- orthorhombic NbRuAu (Cmcm), (100) facet, d_slab = 6.1 Å: vdW-DF density of states within about 0.2 eV of the Fermi level 0.879 states/eV per atom